Task: estimate the r2SCAN meta-GGA result for the (112) surface of Mn2YGeC [Cmcm, No. 63] (remark: on (112), next to Mn, at a higher saddle than the lowest, with the bond at 1.56 Å).
Answer: transition-state energy ETS for dissociative adsorption of CH4 (r²SCAN) 1.15 eV